DFT results

L12 Co₃Ti (#221) by DFT (PBE) -> average DOS within approximately ±0.2 eV of the Fermi level 1.125 states/eV per atom, mean Fermi speed 2.379 10⁵ m/s, spin polarization near the Fermi level -74.88 %, maximum atom-resolved spin moment 1.104 μB
Ag2CuAl2 (I4/mmm) by r2SCAN meta-GGA -> average DOS within approximately ±0.2 eV of the Fermi level 0.182 states/eV per atom
Hf₃N₅TiZr (#44), +6.75% shear strain between [010] and [100] by r2SCAN meta-GGA -> average DOS within approximately ±0.2 eV of the Fermi level 0.332 states/eV per atom
AlNbRu₆ (#123), +1.2% biaxial strain in the (001) plane by LAK -> average DOS within approximately ±0.2 eV of the Fermi level 1.259 states/eV per atom
ReRuTa₂ (#225) by MS2 -> average DOS within approximately ±0.2 eV of the Fermi level 0.618 states/eV per atom, mean Fermi speed 4.711 10⁵ m/s
BiCsO₃ (#221), on the lattice of RbBiO3 by PW91 (remark: doubtful) -> average DOS within approximately ±0.2 eV of the Fermi level 0.563 states/eV per atom
CoSe (P63/mmc), +1.5% uniaxial strain along [0001] by DFT-LDA -> average DOS within approximately ±0.2 eV of the Fermi level 0.947 states/eV per atom
Ir₃Mn₃Sn₂ (#99) by DFT (PBE) -> average DOS within approximately ±0.2 eV of the Fermi level 0.866 states/eV per atom, spin polarization near the Fermi level -13.24 %, maximum atom-resolved spin moment 2.757 μB
IrRhCu6 (P-6m2) by DFT (PBE) -> average DOS within approximately ±0.2 eV of the Fermi level 0.909 states/eV per atom
RuCo4Ni2 (Cm), -0.8% biaxial strain in the (010) plane by DFT (PBEsol) -> average DOS within approximately ±0.2 eV of the Fermi level 1.336 states/eV per atom, spin polarization near the Fermi level -26.55 %, maximum atom-resolved spin moment 1.542 μB, energy difference ΔE with respect to the unstrained lattice 2.078 meV atom⁻¹, average in-plane stress (tensile positive) -3.530 GPa
ordered TiSi₀.₅Ge₀.₅ (#47), +2% biaxial strain in the (001) plane by DFT (PBE) -> average DOS within approximately ±0.2 eV of the Fermi level 0.594 states/eV per atom, average in-plane stress (tensile positive) 3.682 GPa
thorium hexaboride (#221), +1.6% biaxial strain in the (001) plane, other dimensions held by r2SCAN meta-GGA -> average DOS within approximately ±0.2 eV of the Fermi level 0.225 states/eV per atom, energy difference ΔE with respect to the unstrained lattice 8.683 meV atom⁻¹, average in-plane stress (tensile positive) 8.436 GPa
CoFeMn₂ (#25) by DFT-LDA (remark: doubtful) -> average DOS within approximately ±0.2 eV of the Fermi level 1.156 states/eV per atom, mean Fermi speed 2.740 10⁵ m/s
Fe4Co3Mn (Im-3m) by r²SCAN+rVV10 -> average DOS within approximately ±0.2 eV of the Fermi level 0.421 states/eV per atom, spin polarization near the Fermi level -21.66 %, maximum atom-resolved spin moment 2.911 μB
NbTaMo2 (Fm-3m), on the lattice of NbWMo2 by DFT (PBE) -> average DOS within approximately ±0.2 eV of the Fermi level 0.585 states/eV per atom, mean Fermi speed 8.030 10⁵ m/s
CoPbH3 (Cmcm), at 3 GPa by vdW-DF -> average DOS within approximately ±0.2 eV of the Fermi level 0.425 states/eV per atom
InNa₂Pb (#216) by DFT (PBEsol) -> average DOS within approximately ±0.2 eV of the Fermi level 0.620 states/eV per atom, mean Fermi speed 6.501 10⁵ m/s, stiffness matrix element C11 25.09 GPa, stiffness matrix element C12 27.52 GPa, stiffness matrix element C44 9.13 GPa
zinc silicon nitride (#187) by optB88-vdW -> average DOS within approximately ±0.2 eV of the Fermi level 0.438 states/eV per atom
LiCuAsCl (Pmmn), on the lattice of LiAgAsCl by PBE+D3 -> average DOS within approximately ±0.2 eV of the Fermi level 0.256 states/eV per atom
CuAl2 (Fm-3m), on the lattice of AuAl2 by WC -> average DOS within approximately ±0.2 eV of the Fermi level 0.339 states/eV per atom, mean Fermi speed 10.68 10⁵ m/s
Cl₄CuFe (#65) by DFT (PBE) -> average DOS within approximately ±0.2 eV of the Fermi level 0.645 states/eV per atom, spin polarization near the Fermi level -7.95 %, maximum atom-resolved spin moment 3.794 μB
RuRhAg2 (P4/mmm) by DFT (PBEsol) -> average DOS within approximately ±0.2 eV of the Fermi level 1.662 states/eV per atom, mean Fermi speed 2.518 10⁵ m/s
Au₂Sn₅ (#139), at 8 GPa by DFT-LDA -> average DOS within approximately ±0.2 eV of the Fermi level 0.478 states/eV per atom
NbSeTe, 2D slab by DFT (PBE) -> average DOS within approximately ±0.2 eV of the Fermi level 0.879 states/eV per atom
Ag₃In (#225) by DFT (PBEsol) -> average DOS within approximately ±0.2 eV of the Fermi level 0.264 states/eV per atom, stiffness matrix element C11 101.2 GPa, stiffness matrix element C12 104.1 GPa, stiffness matrix element C44 58.82 GPa
Cl₂CuI₂Sb (#156), at 2 GPa by DFT (PBEsol) -> average DOS within approximately ±0.2 eV of the Fermi level 0.543 states/eV per atom
B2 CoAl (Pm-3m), +2% uniaxial strain along [111] by LDA (VWN) -> average DOS within approximately ±0.2 eV of the Fermi level 0.473 states/eV per atom, mean Fermi speed 3.070 10⁵ m/s
ordered Si₀.₅Ge₀.₁₂₅Sn₀.₃₇₅ (#160), +0.8% biaxial strain in the (0001) plane by DFT (PBE) -> average DOS within approximately ±0.2 eV of the Fermi level 0.166 states/eV per atom, energy difference ΔE with respect to the unstrained lattice 1.135 meV atom⁻¹, average in-plane stress (tensile positive) 0.828 GPa
CoRu₃ (#44) by DFT-LDA -> average DOS within approximately ±0.2 eV of the Fermi level 1.127 states/eV per atom, mean Fermi speed 3.687 10⁵ m/s, maximum atom-resolved spin moment 0.000 μB
WMo2Al (Ama2), -2.4% uniaxial strain along [001] by DFT (PBEsol) -> average DOS within approximately ±0.2 eV of the Fermi level 0.433 states/eV per atom, energy difference ΔE with respect to the unstrained lattice 9.063 meV atom⁻¹, uniaxial normal stress (compression negative) -8.114 GPa
gamma-CuTi, +0.75% biaxial strain in the (110) plane by DFT (PBEsol) -> average DOS within approximately ±0.2 eV of the Fermi level 0.603 states/eV per atom, mean Fermi speed 3.826 10⁵ m/s, energy difference ΔE with respect to the unstrained lattice 1.181 meV atom⁻¹, average in-plane stress (tensile positive) 2.005 GPa
ordered PtSi₀.₂₅Ge₀.₇₅ (#6), -1% biaxial strain in the (100) plane by r2SCAN meta-GGA -> average DOS within approximately ±0.2 eV of the Fermi level 0.218 states/eV per atom